## InB5N4As2 in Cm, neutral B vacancy (site 1 of 5), 36-atom cell
r²SCAN results
remark: doubtful: the result may have an error that comes from the set-up or the analysis
mean outward relaxation of the nearest neighbours around the defect: 0.282 Å

## CrPt6Au in P4/mmm, neutral Cr vacancy, 32-atom cell
r²SCAN results
mean outward relaxation of the nearest neighbours around the defect: -0.031 Å
largest displacement magnitude among host-lattice atoms: 0.056 Å

## VS₂N₃Br₂ in P1̄, neutral S vacancy defect (site 1 of 2), 32 atoms per supercell
r2SCAN+D3(BJ) results
mean outward relaxation of the nearest neighbours around the defect: -1.014 Å
largest displacement magnitude among host-lattice atoms: 1.601 Å

## WMoSSe₃ in P2₁/m, neutral W vacancy defect, 24 atoms per supercell
r2SCAN+D3(BJ) results
mean outward relaxation of the nearest neighbours around the defect: 0.027 Å
largest displacement magnitude among host-lattice atoms: 0.525 Å

## RhPt₁₂In₃ in P4/mmm, neutral Rh on the In site (site 2 of 2), 32 atoms per supercell
r²SCAN results
mean outward relaxation of the nearest neighbours around the defect: -0.031 Å
largest displacement magnitude among host-lattice atoms: 0.096 Å

## Sr₂SiS₄ in Ama2, neutral Si vacancy defect, 28 atoms per supercell
HSE06 results
mean outward relaxation of the nearest neighbours around the defect: -0.376 Å
largest displacement magnitude among host-lattice atoms: 2.382 Å

## Ti₂TaSb in P4₂/mmc, neutral Sb on the Ta site, 32 atoms per supercell
r²SCAN results
mean outward relaxation of the nearest neighbours around the defect: 0.055 Å
largest displacement magnitude among host-lattice atoms: 0.155 Å

## HfCoPtIn in R3m, neutral In vacancy, 32-atom cell
PBEsol results
mean outward relaxation of the nearest neighbours around the defect: -0.083 Å
largest displacement magnitude among host-lattice atoms: 0.096 Å

## Ga₇AlSb₈ in R3m, neutral Sb vacancy defect (site 5 of 8), 48 atoms per supercell
r²SCAN results
mean outward relaxation of the nearest neighbours around the defect: -0.450 Å
largest displacement magnitude among host-lattice atoms: 0.803 Å

## TaVMoC₂ in R3m, neutral vanadium on the Mo site, 35 atoms per supercell
r²SCAN results
mean outward relaxation of the nearest neighbours around the defect: -0.040 Å
largest displacement magnitude among host-lattice atoms: 0.041 Å

## Sr₃Gd₄O₉ in R3, neutral Gd vacancy defect (site 2 of 4), 32 atoms per supercell
PBEsol results
mean outward relaxation of the nearest neighbours around the defect: 0.275 Å
largest displacement magnitude among host-lattice atoms: 1.111 Å

## HfTiGe in P4/nmm, neutral Ti-on-Ge antisite, 24-atom cell
r²SCAN results
mean outward relaxation of the nearest neighbours around the defect: 0.009 Å
largest displacement magnitude among host-lattice atoms: 0.052 Å

## Fe₂NiZnN in P4/mmm, neutral Ni on the Zn site, 30 atoms per supercell
r²SCAN results
mean outward relaxation of the nearest neighbours around the defect: -0.028 Å
largest displacement magnitude among host-lattice atoms: 0.072 Å

## TiPt9Pd2 in P4/mmm, neutral Pd vacancy, 24-atom cell
r²SCAN results
mean outward relaxation of the nearest neighbours around the defect: -0.043 Å
largest displacement magnitude among host-lattice atoms: 0.076 Å

## TiSbTe in C2/m, neutral Sb on the Ti site, 30 atoms per supercell
r²SCAN results
mean outward relaxation of the nearest neighbours around the defect: 0.128 Å
largest displacement magnitude among host-lattice atoms: 0.217 Å

## In₅AlAs₃Sb₃ in Pm, neutral In vacancy defect (site 1 of 5), 24 atoms per supercell
r²SCAN results
mean outward relaxation of the nearest neighbours around the defect: -0.267 Å
largest displacement magnitude among host-lattice atoms: 0.470 Å

## MnAu₂Al in P4/mmm, neutral Au vacancy defect, 32 atoms per supercell
r²SCAN results
remark: not the ground state
mean outward relaxation of the nearest neighbours around the defect: -0.056 Å
largest displacement magnitude among host-lattice atoms: 0.149 Å

## NbW₇ in R3̄m, neutral W on the Nb site, 32 atoms per supercell
r²SCAN results
mean outward relaxation of the nearest neighbours around the defect: -0.015 Å
largest displacement magnitude among host-lattice atoms: 0.016 Å

## Ti₃WGeSi₇ in P2, neutral Si vacancy defect (site 6 of 7), 36 atoms per supercell
r²SCAN results
mean outward relaxation of the nearest neighbours around the defect: -0.032 Å
largest displacement magnitude among host-lattice atoms: 0.211 Å

## Ni5GeAs in P4/mmm, neutral Ge vacancy, 28-atom cell
r²SCAN results
mean outward relaxation of the nearest neighbours around the defect: -0.035 Å
largest displacement magnitude among host-lattice atoms: 0.037 Å

## CoAsO4 in Pnc2, neutral O vacancy (next to 1 As and 2 Co), 48-atom cell
r²SCAN results
mean outward relaxation of the nearest neighbours around the defect: -0.004 Å
largest displacement magnitude among host-lattice atoms: 0.115 Å

## Al6P4AsSb in Pm, neutral P vacancy (site 2 of 4), 48-atom cell
r²SCAN results
mean outward relaxation of the nearest neighbours around the defect: -0.112 Å
largest displacement magnitude among host-lattice atoms: 0.447 Å

## MoIr₂Co in I4/mmm, neutral Co on the Mo site, 32 atoms per supercell
r²SCAN results
mean outward relaxation of the nearest neighbours around the defect: -0.009 Å
largest displacement magnitude among host-lattice atoms: 0.020 Å

## ScHf3Al8 in P3m1, neutral Sc-on-Hf antisite (next to 12 Al, 3 Hf and 1 Sc), 36-atom cell
r²SCAN results
mean outward relaxation of the nearest neighbours around the defect: 0.012 Å
largest displacement magnitude among host-lattice atoms: 0.018 Å

## Pb7S5SeTe in Cm, neutral Pb vacancy (site 4 of 7), 42-atom cell
r²SCAN results
mean outward relaxation of the nearest neighbours around the defect: 0.109 Å
largest displacement magnitude among host-lattice atoms: 0.175 Å

## Cu₃SiTe₄ in I4̄2m, neutral Cu vacancy defect (site 2 of 2), 32 atoms per supercell
r²SCAN results
mean outward relaxation of the nearest neighbours around the defect: -0.103 Å
largest displacement magnitude among host-lattice atoms: 0.107 Å

## Ba₆Pt₂PdAu in R3, neutral Pd on the Pt site (site 1 of 2), 30 atoms per supercell
r²SCAN results
mean outward relaxation of the nearest neighbours around the defect: 0.044 Å
largest displacement magnitude among host-lattice atoms: 0.051 Å

## Ga₄Al₂P₅As in P3m1, neutral Ga vacancy defect (site 1 of 4), 36 atoms per supercell
r²SCAN results
mean outward relaxation of the nearest neighbours around the defect: -0.133 Å
largest displacement magnitude among host-lattice atoms: 0.290 Å

## SrPdZnGa₂ in I4̄m2, neutral Zn on the Pd site, 25 atoms per supercell
r²SCAN results
mean outward relaxation of the nearest neighbours around the defect: 0.030 Å
largest displacement magnitude among host-lattice atoms: 0.102 Å

## Zn₆S₅Te in C2, neutral S vacancy defect (site 3 of 3), 36 atoms per supercell
r²SCAN results
mean outward relaxation of the nearest neighbours around the defect: -0.011 Å
largest displacement magnitude among host-lattice atoms: 0.605 Å

## L12 LaSn₃, neutral La vacancy defect, 32 atoms per supercell
PBEsol results
mean outward relaxation of the nearest neighbours around the defect: -0.144 Å
largest displacement magnitude among host-lattice atoms: 0.144 Å

## In₆Ga₂Te₃Se₅ in P3m1, neutral In vacancy defect (site 4 of 6), 48 atoms per supercell
rVV10 results
mean outward relaxation of the nearest neighbours around the defect: -0.771 Å
largest displacement magnitude among host-lattice atoms: 1.824 Å